Calculated properties

Crystal & Case & Theory & Remark & Result \\
\hline
a-In–Ga–Zn–O with cation ratio In:Ga:Zn = 2:3:1 & Ga atom (bonded to 4 O at 1.84 to 1.96 Å), no defects, quench #3 & HSE06 on r2SCAN geometries & such values missed their lab check; a learned potential made the glass & ⁷¹Ga quadrupolar coupling constant C_Q -24.7 MHz \\
amorphous Ga-Zn-O with Ga:Zn = 5:1 & Ga atom (bonded to 4 O; 2.86 Å from the defect) at interstitial H (charge +1; as a hydroxyl; nearest metals Ga at 2.4 Å, Zn at 2.5 Å, Zn at 2.5 Å, Ga at 2.6 Å and Ga at 2.8 Å) & HSE06 on r2SCAN geometries & such values missed their lab check; a learned potential made the glass & ⁷¹Ga quadrupolar coupling constant C_Q 12.5 MHz \\
amorphous In-Ga-O with In:Ga = 1:5 & Ga atom (bonded to 4 O; 3.11 Å from the defect) at interstitial H (charge +1; as a hydroxyl; nearest metals Ga at 2.5 Å, Ga at 2.6 Å, In at 2.8 Å, Ga at 2.8 Å and Ga at 2.8 Å) & r2SCAN & such values missed their lab check; a learned potential made the glass; includes a lasting rearrangement of the glass & ⁷¹Ga quadrupolar coupling constant C_Q -27.9 MHz; asymmetry parameter of the nuclear quadrupole interaction 0.78 \\
amorphous In-Ga-O with In:Ga = 1:1 & Ga atom (bonded to 4 O; 2.98 Å from the defect) at interstitial H (charge -1; as H on metal; nearest metals Ga at 1.5 Å, Ga at 2.6 Å, Ga at 2.9 Å, In at 2.9 Å and Ga at 3.0 Å) & r2SCAN & such values missed their lab check; a learned potential made the glass; usually not the lowest form at this charge; includes a lasting rearrangement of the glass & ⁷¹Ga quadrupolar coupling constant C_Q -12.8 MHz; asymmetry parameter of the nuclear quadrupole interaction 0.85 \\
amorphous Ga2O3 & Ga atom (neighbours O at 1.86, 1.93, 1.95 and 2.04 Å; H at 1.64 Å; nearest metal Ga at 3.09 Å; 1.64 Å from the defect) at an O vacancy holding one H (charge -1; as H on metal; the missing O was bonded to 3 Ga; nearest metals Ga at 2.0 Å, Ga at 2.0 Å, Ga at 2.6 Å, Ga at 2.7 Å and Ga at 3.0 Å) & r2SCAN & such values missed their lab check; a learned potential made the glass; metals trap two of the electrons & ⁷¹Ga quadrupolar coupling constant C_Q -19.6 MHz; asymmetry parameter of the nuclear quadrupole interaction 0.69 \\
a-In–Ga–Zn–O with cation ratio In:Ga:Zn = 1:4:1 & Ga atom (bonded to 4 O; 2.81 Å from the defect) at interstitial H (charge -1; as a hydroxyl; nearest metals Zn at 2.3 Å, Ga at 2.3 Å, In at 2.5 Å, Ga at 2.8 Å and Ga at 3.0 Å) & HSE06 on r2SCAN geometries & such values missed their lab check; a learned potential made the glass; metals trap two of the electrons, and in HSE06 such forms are almost never as stable as charge +1 & ⁷¹Ga quadrupolar coupling constant C_Q -13.2 MHz \\
amorphous Ga-Zn oxide (Ga:Zn = 1:1) & Ga atom (bonded to 4 O at 1.81 to 1.87 Å), defect-free, quenched sample 6 & HSE06 on r2SCAN geometries & such values missed their lab check; a learned potential made the glass & ⁷¹Ga quadrupolar coupling constant C_Q 14.0 MHz \\
amorphous In-Ga oxide (In:Ga = 1:2) & Ga atom (bonded to 4 O at 1.80 to 1.91 Å) (the highest in coupling of 3 such), defect-free, quenched sample 7 & HSE06 on r2SCAN geometries & such values missed their lab check; a learned potential made the glass & ⁷¹Ga quadrupolar coupling constant C_Q 16.9 MHz \\
amorphous Ga-Zn-O with Ga:Zn = 2:1 & Ga atom (bonded to 4 O at 1.78 to 1.88 Å), no defects, quench #4 & r2SCAN & such values missed their lab check; a learned potential made the glass & ⁷¹Ga quadrupolar coupling constant C_Q 29.0 MHz; asymmetry parameter of the nuclear quadrupole interaction 0.79 \\